Calculated properties

gaseous SiMe(NMe2)2 (name: bis(dimethylamido)(methyl)silicon) was studied in binary-encounter-Bethe (BEB) theory on G0W0 levels//ωB97X-D3(BJ) (remark: this method missed its lab check), where its total electron ionization (EI) cross-section maximum equals 24.4 Å². gaseous Te2 (name: ditellurium) was studied in binary-encounter-Bethe (BEB) theory on G0W0 levels//ωB97X-D3(BJ) (remark: this method missed its lab check), where its total electron ionization (EI) cross-section maximum equals 11.9 Å². Within binary-encounter-Bethe (BEB) theory on G0W0 levels//ωB97X-D3(BJ), gaseous BCl(NMe2) (name: chloro(dimethylamido)boron) (remark: this method missed its lab check) is found to have a total electron ionization (EI) cross-section maximum of 13.6 Å². gaseous MoOClBr (name: bromochlorooxomolybdenum) was studied in binary-encounter-Bethe (BEB) theory on G0W0 levels//ωB97X-D3(BJ) (remark: not checked against measurements), where its total electron ionization (EI) cross-section maximum equals 13.6 Å² and its electron impact energy at maximum σ_ion equals 71 eV. Within binary-encounter-Bethe (BEB) theory on G0W0 levels//ωB97X-D3(BJ), gaseous B(OEt)3 (name: triethoxyborane (TEB)) (remark: this method missed its lab check) is found to have a total electron ionization (EI) cross-section maximum of 24.3 Å². gaseous Cr(CO)4(NH3) (name: amminetetracarbonylchromium) was studied in binary-encounter-Bethe (BEB) theory on Hartree-Fock orbitals with an ωB97M-V threshold (remark: not checked against measurements; its ionization threshold is unsure), where its total electron ionization (EI) cross-section maximum equals 17.3 Å² and its electron impact energy at maximum σ_ion equals 95 eV. Within binary-encounter-Bethe (BEB) theory on Hartree-Fock orbitals with an ωB97M-V threshold, gaseous Zn(iBu) (name: isobutylzinc) (remark: this method missed its lab check) is found to have a total electron ionization (EI) cross-section maximum of 14.1 Å². Within binary-encounter-Bethe (BEB) theory on Hartree-Fock orbitals with an ωB97M-V threshold, gaseous Ga(NH2)2 (name: diamidogallium) (remark: this method missed its lab check) is found to have a total electron ionization (EI) cross-section maximum of 8.17 Å². Within binary-encounter-Bethe (BEB) theory on G0W0 levels//ωB97X-D3(BJ), gaseous LaMe2 (name: dimethyllanthanum) (remark: not checked against measurements) is found to have a total electron ionization (EI) cross-section maximum of 15.2 Å² and an electron impact energy at maximum σ_ion of 57 eV. Within binary-encounter-Bethe (BEB) theory on G0W0 levels//ωB97X-D3(BJ), gaseous PMe2(NCO) (name: (isocyanato)dimethylphosphine) (remark: this method missed its lab check) is found to have a total electron ionization (EI) cross-section maximum of 14.4 Å². Within binary-encounter-Bethe (BEB) theory on G0W0 levels//ωB97X-D3(BJ), gaseous TaCl3I (name: trichloroiodotantalum) (remark: not checked against measurements) is found to have a total electron ionization (EI) cross-section maximum of 20.3 Å² and an electron impact energy at maximum σ_ion of 64 eV. gaseous ReO2Br (name: bromodioxorhenium) was studied in binary-encounter-Bethe (BEB) theory on G0W0 levels//ωB97X-D3(BJ) (remark: not checked against measurements), where its total electron ionization (EI) cross-section maximum equals 11.5 Å² and its electron impact energy at maximum σ_ion equals 80 eV.